Compound; Symmetry; Case; Functional; Remark; Result
bare Ir(111) surface; -; W atom (bonded to 6 C) of intact adsorbed W(CO)6, surface concentration Γ = 0.98 nm⁻²; r²SCAN ΔSCF on r²SCAN+rVV10 geometries; "its lab check passed, but had no case like this; its calibration, in a metal, may not carry over; at best metastable, as a reacted form is lower; less sure for a transition metal in a compound"; W 4f7/2 core-level binding energy (CLBE, Fermi-level reference, aligned to one measured peak) 31.36 eV
sapphire (Al₂O₃); -; V_Al, charge -2, spin 1/2, about C1 symmetry, nucleus: O with 3 Al at 1.87 to 1.99 Å, with the most spin; HSE06; -; "oxygen-17 hyperfine interaction tensor eigenvalue closest to zero 70.6 MHz; ¹⁷O A-tensor eigenvalue of intermediate magnitude 70.7 MHz; ¹⁷O HFC principal value A_ii (greatest in magnitude) -301 MHz; core correction A_1c to the ¹⁷O Fermi-contact hyperfine coupling 104 MHz"
Si2N2O; Cmc21; Al on Si's site, charge 0, spin 1/2, about C1 symmetry, nucleus: O with 2 Si at 1.61 to 1.64 Å, 2.72 Å from the atom with the most spin; r²SCAN on HSE06 geometries; -; "quadrupolar coupling constant χ of oxygen-17 -5.07 MHz; spin density integrated over the atom's Voronoi cell 0.030 electrons"
AlFI* → AlF* + I* on Al/Ni-terminated NiAl(110); -; -; optB88-vdW//rev-vdW-DF2; the same calculation in rev-vdW-DF2 missed its lab check; activation energy from the adsorbed reactant 0.21 eV
AlAs; -; Sb_Al, each chemical potential set to the energy per atom of the pure element; HSE06; not checked against measurements; "E_form (E_F at midgap) 2.73 eV; lowest-formation-energy charge state at midgap 1 e; formation energy at the VBM for charge state +2 0.73 eV; formation energy at the VBM for charge state +1 1.69 eV; formation energy at the VBM for charge state 0 3.08 eV"
SiOCH model surface of methylated a-SiO₂ (2.8 Si-CH₃/nm², 1.4 OH/nm²); -; "reaction O-[C3H9Si]* + Hf(NMe2)4 → O-Hf(NMe2)3* + [C3H9Si]NMe2 (Hf(NMe2)4 = tetrakis(dimethylamido)hafnium) at a full inhibitor layer of (dimethylamino)trimethylsilane (bound by SiMe3(NMe2) + H* → SiC3H9* + C2H7N; 0.7 per nm²), 1.45 nm² periodic slab model"; rev-vdW-DF2//r²SCAN+rVV10; "not checked against measurements; an unconfirmed saddle; one patch of a glass that a learned potential made; the slab may have a lower form"; "transition-state level, with the zero of energy at the separated reactants 0.75 eV; activation energy from the adsorbed state 1.52 eV"
interstitial H in amorphous In-Ga-Zn-O with an In:Ga:Zn atomic ratio of 1:1:4; -; 156-atom cell, configuration 4; r2SCAN; "a learned potential made the glass; not checked against measurements"; "E_mean over all O sites − E_min (lowest found), charge state +1 0.58 eV; SD of the energy over all O sites, q = +1 0.36 eV"
Pt5P2; C2/c; r2SCAN structure, axes b < c < a; HSE06 + Boltzmann transport with a constant mean free path; "the same calculation in r2SCAN missed its lab check; a component's sign depends on the scattering that is assumed"; 295 K ordinary Hall coeff. (low field, avg. over directions, − for electrons, + for holes) -0.302 ×10⁻¹⁰ m³/C
the aqueous cleavage of the Si-N bond of Si(NH2)(OH)2-N(SiH3)2 (a cluster model of silicon nitride) by acid hydrolysis with H3O⁺; -; 3 further explicit waters, etchant at 1 mol/L, associative path; ωB97M-V/SMD//B3LYP-D4; "this method missed its lab check; in ωB97M-V/SMD it lies below a neighboring minimum, so is no barrier from that side"; relative Gibbs energy of TS2 (hydrogen transfer, 25 °C, separated reactants as zero) 5.4 kJ mol⁻¹
HCN on (010)-oriented NiSi with a mixed Ni/Si terminating layer (crystal axes chosen so that b < a < c); -; -; r²SCAN+rVV10//rev-vdW-DF2; the same calculation in rev-vdW-DF2 missed its lab check; "adsorption energy E_ads (negative = bound) -2.07 eV; ΔE_f (vs. CH₄(g), NH₃(g), H₂(g)) 1.52 eV"
an adlayer of NH2 on Co/Si-terminated CoSi2(110); -; 1.21 nm² cell; r²SCAN+rVV10//rev-vdW-DF2; not checked against measurements; "adlayer formation energy per adsorbate at 0.8/nm², with gaseous NH₃ and H₂ as reference states -1.17 eV; adlayer formation energy per adsorbate at 3.3/nm², with gaseous NH₃ and H₂ as reference states -1.14 eV; adlayer formation energy per adsorbate at 4.9/nm², with gaseous NH₃ and H₂ as reference states -1.12 eV; adlayer formation energy per adsorbate at 6.6/nm², with gaseous NH₃ and H₂ as reference states -0.97 eV; adlayer formation energy per adsorbate at 8.2/nm², with gaseous NH₃ and H₂ as reference states -0.86 eV; adlayer formation energy per adsorbate at 9.9/nm², with gaseous NH₃ and H₂ as reference states -0.73 eV"
2H-MoTe₂ (monolayer, free-standing), defect: CH_Te; -; -; HSE06; -; "q at E_F = E_VBM + E_g/2 -1 e; q_max (stable charge states) 0.00 e; lowest stable charge state -1 e"
free-standing ZrO₂ slab (parent phase: polar orthorhombic Pca21, orientation: (011), cation layers: 8); -; polar along c, each face carrying 1 HCl per 38 Å² surface cell; PBEsol on r²SCAN+rVV10 geometries; "not checked against measurements; it may have no barrier to the lower form; sensitive to the arrangement of H; only metastable"; electron potential energy in vacuum outside the positive polar surface minus that outside the negative one -1.65 eV
third transition state in the aqueous oxidation of the Ge-Ge bond of GeH(GeH3)(OH)-GeH3 (a cluster model of germanium) by peracetic acid; -; "3 further explicit waters, etchant at 1 mol/L, multistep oxidation; at this point: Ge-O forms, Ge-Ge breaks and O-O breaks"; B3LYP-D4/C-PCM; -; "Ge-Ge bond distance (bond to the leaving group) 2.581 Å; imag. freq. (abs. value) 504 cm^-1"
La-doped HfO₂/SiO₂ gate stack on Si(001); -; "O atom (bonded to 2 Si at 1.59 to 1.60 Å with an angle of 147°; 3.1 Å into the amorphous SiO2 from the Si/SiO2 interface at the channel's lower face) in a stack"; r²SCAN ΔSCF on HSE06 geometries; "atoms' shifts narrowly missed their lab check; one small model of the interface"; ΔE_B(O 1s) relative to the average inside the amorphous SiO₂ on the upper channel face -0.18 eV
alpha-Ga₂O₃; R3̄c; Ti_Ga, defects of charge +1 at 1×10²⁰ cm⁻³, 300 K, single-mode relaxation time approximation, no scattering by free electrons or holes; r²SCAN + T-matrix and Boltzmann transport; "this method missed its lab check on dopants that give free carriers; the defect's scattering is probably a little low"; "frequency up to which the spectral thermal conductivity integrates to 50% of κ_lat 2.6 THz; phonon mean-free-path threshold below which 50% of heat conduction occurs 67 nm"
O vacancy decorated with SH near the interface of amorphous HfO₂ on amorphous In₂O₃; -; depth in a-In₂O₃ = 0.6 Å, relative to interface 1; r2SCAN; "one site in one model; the passivant doesn't stay bonded at the defect; not checked against measurements"; binding energy (positive if bound) relative to a free SH radical, charge +1 before and after 2.93 eV
gas-phase electron-impact dissociative ionization e + MoF₂Cl₄ → MoFCl₄⁺ + F + 2e; -; -; ωB97M-V//ωB97X-D3(BJ); not checked against measurements; thermodynamic energy threshold E_thr at 0 K 12.18 eV
α-TeO₂; P4₁2₁2; Cuᵢ; DD-RSH-CAM; "a lower state may be missing; a charge may not be stable; the carriers may be the host's own; this method missed its lab check"; highest thermodynamically stable charge state 3 e
the reaction RhCl(PF3)2* → Rh(PF3)2* + Cl* on Rh(211); -; -; harmonic transition-state theory on RPBE//rev-vdW-DF2; "a bond is so stretched that an adsorbate may be little more than its pieces; it probably has a faster way to split"; "log₁₀ of the forward rate constant k_f (s⁻¹) at 200 °C 12.0; log₁₀ of the forward rate constant k_f (s⁻¹) at 300 °C 12.0; log₁₀ of the forward rate constant k_f (s⁻¹) at 400 °C 12.1"
amorphous Si3N4 with 4.3 NH2 and 4.3 NH per nm²; -; "reaction N-H* + Hf(NMe2)4 → N-Hf(NMe2)3* + HNMe2 (Hf(NMe2)4 = tetrakis(dimethylamido)hafnium) at a full inhibitor layer of methanesulfonic acid (bound by MeSO3H + NH2* → CH3SO3* + NH3; 3.4 per nm²), 1.16 nm² cell, gas at 10 Pa"; transition-state theory on ωB97M-V//r²SCAN+rVV10; "not checked against measurements; its edge-sharing tetrahedra may be unusually reactive; one patch of a glass that a learned potential made; the slab has a lower form; with estimated vibrations"; "log10(net TOF / s⁻¹) at 150 °C, without competing reactions -18.6; log10(net TOF / s⁻¹) at 250 °C, without competing reactions -16.2; log10(net TOF / s⁻¹) at 350 °C, without competing reactions -14.6"
the aqueous half-reaction [Ce(C4H4O6)(H2O)6]²⁺ + e⁻ ⇌ [Ce(C4H4O6)(H2O)6]⁺; -; ligand, in any protonation state: L-tartrate; ωB97M-V/SMD//B3LYP-D4 with 12 explicit outer waters; the method's mean absolute error on like measurements is 0.19 V; standard reduction potential vs. SHE 1.69 V
gas-phase electron-impact dissociative ionization e + Al(GeH₃)Cl₂ → Al(GeH₃)Cl⁺ + Cl + 2e; -; -; CCSD(T)//ωB97X-D3(BJ); not checked against measurements; thermodynamic energy threshold E_thr at 0 K 11.80 eV
aqueous conversion of [Fe(C2H6O2)(H2O)4]³⁺ (octahedral, sextet, ligand bound by 2 alcohol OH, protonated at coordinated alcohol O ×2) to [Fe(C2H6O2)(H2O)6]³⁺ (pentagonal bipyramidal, sextet, ligand bound by 1 alcohol OH, protonated at alcohol O and coordinated alcohol O); -; "balanced by liquid water; ligand, in any protonation state: ethylene glycol"; r²SCAN-D4/SMD//B3LYP-D4 with no outer waters; not checked against measurements; standard ΔG at 25 °C 21.7 kJ mol⁻¹
gas-phase reaction Zr(OEt)4 → ZrH(OEt)3 + MeCHO; -; -; PBE0-D3(BJ); not checked against measurements; "enthalpy change of the reaction at 298 K 233.2 kJ mol⁻¹; reaction entropy at 298 K and 1 bar 185 J/(mol K)"
gas-phase dissociative electron attachment e⁻ + HNEtMe → NEtMe + H⁻; -; parent molecule: ethylmethylamine; B2GP-PLYP-D3(BJ)//ωB97X-D3(BJ); not checked against measurements; thermodynamic energy threshold E_thr at 0 K 3.34 eV
pristine Ru(0001); -; "reaction RuCpEt(CO)2 → Ru(C5H5)Et(CO)* + CO* (RuCpEt(CO)2 = dicarbonyl(cyclopentadienyl)(ethyl)ruthenium) at a full inhibitor layer of acetylacetone (enol) (bound by Hacac → C5H7O2* + ½ H2; 2.5 per nm²), surface cell area 1.57 nm², p = 10 Pa"; transition-state theory on r²SCAN+rVV10; "not checked against measurements; from a constrained structure, not a true saddle; the inhibitors move aside, over an unknown barrier; the product can fall back, so it assumes a further step that takes 1 s; with estimated vibrations"; "log10(net TOF / s⁻¹) at 150 °C, without competing reactions -15.3; log10(net TOF / s⁻¹) at 250 °C, without competing reactions -15.2; log10(net TOF / s⁻¹) at 350 °C, without competing reactions -15.1"
amorphous In-Ga-Zn oxide (In:Ga:Zn = 1:1:2); -; O atom (neighbours Ga at 1.82 Å (which has 4 O), Zn at 1.89 Å (3 O), In at 2.11 Å (6 O)), defect-free, quenched sample 4, 1 eV broadening, energy scale calibrated to ZnO's measured peak; r²SCAN with half a core hole; "such values missed their lab check; a learned potential made the glass"; "rising-edge energy at 0.25 Mb in the O K-edge absorption spectrum 531.88 eV; centre of gravity of the oxygen K-edge X-ray absorption spectrum over 528–548 eV 539.02 eV; X-ray absorption peak energy E_p (O K edge, 1st of 3 peaks) 534.8 eV; position of the 2nd of 3 oxygen K-edge absorption peaks 536.8 eV; E_peak (O K-edge absorption, peak 3 of 3) 539.8 eV"
rearranged configuration of clean monoclinic HfO₂(001) after F-for-O substitution (11.4 O nm⁻², 2 F per O); -; reaction O(surface) + F2(g) → 2 F(surface) + 1/2 O2(g), in-plane supercell area: 1.05 nm2; rev-vdW-DF2//r²SCAN+rVV10; "not checked against measurements; a rebuilt layer, which a real surface needn't reach"; ΔE_r averaged over coverage from 0 to this value -4.71 eV
pristine W(110); -; "reaction Ru(EtCp)(NC4H4) → C11H12NRu* + H* (by C-H scission; Ru(EtCp)(NC4H4) = (ethylcyclopentadienyl)(pyrrolyl)ruthenium), 1.13 nm² periodic slab model"; RPBE//r²SCAN+rVV10; not checked against measurements; reaction energy from the separated reactants to the adsorbed products -2.06 eV
amorphous 4:2:3 indium-gallium-zinc oxide; -; "Zn atom (bonded to 4 O; 3.84 Å from the defect) at interstitial H (charge -1; as H on metal; nearest metals In at 1.9 Å, In at 1.9 Å, Ga at 2.8 Å, Ga at 2.9 Å and In at 3.2 Å)"; LAK on r²SCAN geometries; "such values missed their lab check; a learned potential made the glass; usually not the lowest form at this charge"; zinc-67 quadrupolar coupling C_Q 22.5 MHz
Pca2₁ Hf₀.₅Zr₀.₅O₂ with 18.8% Ce on the cation sites; -; mechanically free, single SQS configuration Hf₁₃Zr₁₃Ce₆O₆₄, uniform polarization flip, spacer layers turn polar and polar layers turn into spacers; r2SCAN; "the same calculation in r2SCAN+rVV10 missed its lab check; real films switch at far lower fields"; "forward intrinsic coercive field (maximum-slope estimate from the switching path) 6.9 MV/cm; theoretical intrinsic coercivity from the steepest slope of the polarization-reversal path, backward 7.3 MV/cm"